Simulation summary

- MgFeCo3O8 (space group R-3m), neutral O vacancy (4-fold site), 26-atom cell, from the pure elements: r²SCAN (remark: doubtful) E_form 3.1 eV
- Ga3Co2RhZr3, thin film exposing the (10-10) face, roughly 12 angstroms thick, using the ordered phase's crystallographic axes, outermost cobalt atoms replaced by iron: PBEsol DOS within ~0.2 eV of EF 0.801 states/eV per atom
- Ir2CuZn (space group P4mm), (110) surface, 3.8 Å film: PBEsol E_surf 2.5 J/m2
- Sr3Cr2O8 (space group C2), (100) surface, 12.9 Å film: HSE06 magnetic moment 0.2 μB per atom
- ScMnGe (space group I4/mmm): PBEsol formation energy from the elements -0.6 eV/atom
- zincblende zinc sulfide, palladium substituting for zinc, 1 out of 16: HSE06 (remark: doubtful: the run may have ended in a false, metastable or unconverged electronic or spin state) calculated largest energy gap near the Fermi level 1.657 eV, calculated E_gap (HOMO-LUMO) 0.371 eV [lab value: undoped ZnS (β, F-43m): band gap 3.6 eV (0 K)]
- ThCr2Si2-type Ir2GdSi2, (100) face, 8.1 Å thick layer: HSE06 (remark: not the ground state) work function 4.3 eV
- Ga5RhLa (space group P4/mmm), indium substituting for gallium (12-fold site), 1 out of 20: optB88-vdW DOS within ~0.4 eV of EF 0.340 states/eV per atom
- La9ScSn2 (space group P4/mmm), neutral La vacancy (site 3 of 4), 24-atom cell, from the pure elements: PBEsol E_form 1.4 eV
- Al3Ga2Mg2 (space group C2/m): mBEEF DOS within ~0.2 eV of EF 0.282 states/eV per atom
- Fe2BiScO6 (space group R3), cobalt substituting for iron (site 2 of 2), with 12.5% cobalt: r²SCAN lattice parameter a 5.373 Å, lattice parameter c 13.92 Å, average distance from the impurity site to the 6 nearest atoms 1.968 Å, lattice volume change on a per-atom basis -1.628 %
- FeCo3Ni4 (space group R3m), (11-20) surface, 4.9 Å film: PBEsol E_surf 2.8 J/m2
- MoCu2Cl6, neutral vacant copper site in a sheet, 36-atom host supercell: PBEsol calculated largest energy gap near the Fermi level 0.438 eV, calculated E_gap (HOMO-LUMO) 0.000 eV
- Mo7W5 (space group C2/m): PBEsol bulk modulus B 299 GPa
- Al5N4As (space group Cm), neutral Al vacancy (next to 3 N), 30-atom cell: mBEEF DOS within ~0.4 eV of EF 0.193 states/eV per atom
- LaAuBi (space group P63/mmc): MS-PBEl calculated E_gap (HOMO-LUMO) 0.000 eV
- Mo2VTaO11 (space group R3m): HSE06+D3 calculated smallest direct gap 2.590 eV
- InAl5N5As (space group P3m1), C substituting for N (site 1 of 5), 1 in 15: PBEsol DOS within ~0.4 eV of EF 0.074 states/eV per atom
- Ni5Pt6Mn (space group P2/m): MACE-MPA-0 (machine-learned potential) formation energy from the elements -0.2 eV/atom
- Cu3Ag2Co (space group P-3m1): EAM (force field) single-crystal elastic constant C44 30.13 GPa, Hill-averaged Poisson ratio 0.372, speed of sound (longitudinal, polycrystalline) 4.245 km s⁻¹, vt (polycrystal) 1.919 km s⁻¹, Debye temperature ΘD from the average sound velocity 267.9 K
- Cu8La4Ge2Sb5P (space group I-42m): r²SCAN+SOC (remark: doubtful: it includes the strain energy of another functional's geometry) formation energy from the elements -0.6 eV/atom
- CdZn2Te3 (space group Cmc21), (100) surface, 6.6 Å film: HSE06 ionization potential (IP) 6.1 eV
- YRuRhSn (space group F-43m): PET-MAD-S 1.6 (machine-learned potential) lowest zone-centre optic mode frequency (negative when imaginary) 150.8 cm⁻¹
- Zn12Nb2TiTa (space group I4/mmm): BEEF-vdW (remark: doubtful: it includes the strain energy of another functional's geometry) mixing energy relative to TaNbZn6 and TiNbZn6 in the P4/mmm structure -3.415 meV atom⁻¹
- MnFeRhSi (space group F-43m): RPA@PBEsol (remark: doubtful: it includes the strain energy of another functional's geometry) mixing energy relative to MnFe2Si and MnRh2Si in the Fm-3m structure 32.03 meV atom⁻¹
- SnCs2Br4I2 (space group I4/mmm), (100) face, 4.0 Å thick layer: GAM electron affinity (EA) 4.4 eV
- RuOsTiSi (space group F-43m), niobium substituting for titanium, with 12.5% niobium: PBEsol DOS within ~0.4 eV of EF 0.319 states/eV per atom
- Pd2SrSb (space group Pnma), (100) face, 11.6 Å thick layer: r²SCAN average nearest-neighbor distance 2.760 Å, slab thickness between the outermost nuclei 10.08 Å, separation of the closest pair of atoms 2.634 Å
- Mn3CrPt12 (space group Im-3m): PBEsol+DMFT maximum PM-phase persistent d-shell moment 3.911 Bohr magnetons, largest instantaneous d-electron local moment 4.025 Bohr magnetons
- Nb4AsP3 (space group Cm), carbon substituting for arsenic (site 1 of 2), 1 out of 4: PBEsol energy of substitution 2.1 eV
- Hg2MgS3 (space group Imm2): PBEsol harmonic average of the effective mass of holes over crystal directions 0.203 mₑ
- InAl4As2Sb3 (space group Cm): evGW0@r²SCAN calculated energy gap 1.7 eV